Sr4ZnMg (P4/mmm) | DFT-HSE06 | elastic tensor component C33 23.13 GPa | elastic tensor component C44 11.86 GPa | polycrystalline Poisson's ratio ν (Hill average) 0.246 | longitudinal wave velocity of the polycrystalline aggregate 3.185 km/s | transverse elastic wave velocity in the polycrystal 1.848 km/s | Debye characteristic temperature from elastic data 177.0 K
Co2FeNi3Pt6 (C2/m, #12) | DFT-r2SCAN | crystal density 15.71 g/cc | mean nearest-neighbour distance 2.637 Å | unit cell dimension a 9.070 Å | lattice parameter b 5.436 Å | c 6.527 Å | angle between the a and c axes of the conventional cell 93.18 °
AlCo4Nb (F-43m, #216) | DFT-PBEsol | heat of formation -0.27 eV/atom
C2Sr (C2/m, #12) | DFT-r2SCAN | crystal density 3.194 g/cc | mean nearest-neighbour distance 1.754 Å | unit cell dimension a 7.617 Å | lattice parameter b 4.093 Å | c 7.815 Å | angle between the a and c axes of the conventional cell 107.7 ° [observed: C2Sr (I4/mmm): density 3.26 g/cm³ (X-ray density)]
CaF2 (P42/mnm, #136) | DFT-PBEsol | E − E_fluorite 63.63 meV/atom
AgCdCsTe2 (I-4m2, #119) | PET-OMat-S+D3(BJ) (machine-learned potential) | elastic tensor component C44 4.97 GPa | polycrystalline Poisson's ratio ν (Hill average) 0.349 | longitudinal wave velocity of the polycrystalline aggregate 2.358 km/s | transverse elastic wave velocity in the polycrystal 1.134 km/s | Debye characteristic temperature from elastic data 118.5 K
GeMgP2 (I-42d, #122), under +2.25% shear between [100] and [001] | MACE-MPA-0 (machine-learned potential) | E_strained − E_unstrained 1.317 meV/atom | tangential stress 0.842 GPa
ordered CaSe0.5Te0.5 (P-6m2, #187) | DFT-r2SCAN | lowest q = 0 optical phonon frequency ν_opt (minus sign if imaginary) 69.88 cm⁻¹ | mean clamped-ion dielectric constant 4.308 | n∞ (orientational average) 2.075 | optical anisotropy Δn (ne − no) 0.185
Ta4CrRu3N4 (I4mm) | PET-OMat-S (machine-learned potential) | heat of formation -0.65 eV/atom
ordered Mg0.5Zn0.5O (P-3m1, #164), +0.5% axial strain in the [0001] direction | HSE06+BSE | BSE refractive index at 589 nm 1.959
Br2Ti (R3m, #160) | optB88-vdW (remark: without LO-TO splitting) | ω_max(Γ) 310 cm⁻¹
ZrNbGe2Sb2 (P4mm), -3% biaxial strain in the (001) plane, other dimensions held | MACE-MPA-0 (machine-learned potential) | lowest q = 0 optical phonon frequency ν_opt (minus sign if imaginary) 111.0 cm⁻¹
AsMgTe (Pmn21, #31) | r2SCAN+rVV10 (remark: doubtful: it includes the strain energy of another functional's geometry) | heat of formation -0.39 eV/atom
HgSnSe (P3m1) | optPBE-vdW | Debye characteristic temperature from elastic data 100.2 K
CsInSe2 (I-4m2), on the lattice of CsInTe2 | DD-r2SCANH | calculated band gap 1.73 eV [observed: unstrained CsInSe2 (phase not stated): band gap 2.81 eV]
15R-CSi, -0.8% axial strain in the [11-20] direction | DFT-HSE06 | lowest q = 0 optical phonon frequency ν_opt (minus sign if imaginary) 168.9 cm⁻¹
Cu2HgIr (P4/mmm, #123) | DFT-PBEsol | Debye characteristic temperature from elastic data 282.5 K
GePdSi (I4mm, #107) | optB88-vdW (remark: without LO-TO splitting) | ω_max(Γ) 230 cm⁻¹
La3O7Ta (C2221, #20) | DFT-HSE06 | mean atomic volume 15.2 A^3/atom
GeIrLa (P-6m2, #187) | PET-OMat-S (machine-learned potential) | lowest q = 0 optical phonon frequency ν_opt (minus sign if imaginary) 36.58 cm⁻¹
LiBa4B3N6 (Im-3m) | SevenNet-l3i5 (machine-learned potential) | mean atomic volume 17.8 A^3/atom
ordered SnGe1.5Si0.5N4 (R3m, #160), uniaxial [0001] strain of +1.5%, laterally clamped | DFT-r2SCAN | mean nearest-neighbour distance 1.944 Å | d_min(Sn–first shell) 2.019 Å | largest Sn–ligand distance in the first coordination shell 2.150 Å
YNiCuZn (R3m) | DFT-HSE06 | calculated band gap 0.00 eV
GaNb2PbSb2 (P-4m2, #115) | MS2 | calculated band gap 0.00 eV